ordered Bi2Te1.5S1.5 (space group R3m, rhombohedral) by perturbation theory (r2SCAN) -> optical dielectric constant (AMSET input) 16.2
Sr2GaTaO6 (space group I4/m) by r2SCAN meta-GGA -> lattice thermal conductivity κ_a at 300 K from r2SCAN BTE calculations 4.20 W/m·K, lattice contribution to the thermal conductivity along b at 300 K (Boltzmann transport, r2SCAN meta-GGA) 4.20 W/m·K, lattice thermal conductivity along the c axis at 300 K (BTE, r2SCAN) 5.16 W/m·K, thermal-conductivity-weighted median phonon mean free path at 300 K from r2SCAN BTE calculations 3.4 nm, κ_L (avg., isotopically pure, 300 K, r2SCAN-BTE) 4.53 W/m·K, four-phonon (4ph) share of scattering among the phonons responsible for heat transport at 300 K from the Peierls–Boltzmann equation in r2SCAN 15.5 %
Y2AsS (space group R-3m, rhombohedral), wavelength: 633, thickness: 10 by r2SCAN meta-GGA -> reflectance difference between polarizations at 633 nm 5 points
AlGeO3 (space group P-31m, trigonal) by r2SCAN meta-GGA -> incompressibility 146 GPa